Calculated properties

r2SCAN run on AuCu2GaS4 in I-42m, -1% biaxial strain in the (001) plane finished: computed band gap Eg = 0.00 eV
EAM (force field) run on Ta2W3 in R-3m, -1.5% uniaxial strain along [0001] finished: V/N = 16.5 Å^3/atom
GW (G0W0 from PBE) run on Zn2SSe in P-4m2 finished: computed lowest direct band-gap energy E_dir = 2.650 eV
MACE-MPA-0 (machine-learned potential) run on Ba2Al2O5 in P4/mmm finished: V/N = 13.8 Å^3/atom
PBEsol run on ZrTe2 in I-42d finished: ρ_calc = 5.226 g/cm^3, avg. NN distance rNN = 2.743 Å, unit-cell parameter a = 6.196 Å, lattice parameter c = 11.47 Å, Zr-site bond length averaged over the 4 nearest neighbours = 2.743 Å [lab value: ZrTe2 (P-3m1): density = 6.38 g/cm³]
PBEsol run on LaZrP2 in R-3m finished: V/N = 21.6 Å^3/atom
LDA run on Ti3Sn in Pm-3m finished: C44 = 93.95 GPa, Voigt-Reuss-Hill Poisson ratio ν_VRH = 0.399
PBEsol run on SrCa5Pt3Li3 in Cm (remark: doubtful: the average over energy may be far from the value at the Fermi level itself, and can even change the other way) finished: mean density of states in a window of roughly ±0.4 eV centred on EF = 0.543 states/eV per atom